Simulation summary

substitutionally In-doped w-CdS (P6₃mc), In_Cd at 2.78% site fraction of the Cd sublattice, 5.5×10²⁰ cm⁻³, periodic array of neutral dopants, at the undoped r2SCAN+rVV10 lattice, no spin-orbit coupling; HSE06 on r2SCAN geometries (remark: not checked against measurements); penetration of the Fermi level into the conduction band of the impurity-free host with as many electrons in a uniform positive background 0.972 eV